Calculated properties

At the r²SCAN+rVV10 level, the reaction O-Hf(C5H5)(NMe2)2* + O → O-HfO(C5H5)(NMe2)* + NMe2 (ligand's substitution by a radical; following O-H* + HfCp(NMe2)3 → O-Hf(C5H5)(NMe2)2* + HNMe2; the grafted Hf is bonded to one O of the surface) on α-cristobalite SiO$_2$(101) surface with 4.9 single silanol groups/nm² (1.63 nm² cell) shows a newly formed Hf–O bond distance in the final state of 1.84 Å.